Within BEEF-vdW (VASP, runs: 64), oxygen on the Pt(111)-supported Rh monolayer following 1.34 L O2 exposure at 350 K is found to have an adsorption energy of the last O atoms of -1.82 eV and a mean O adsorption energy of -2.25 eV.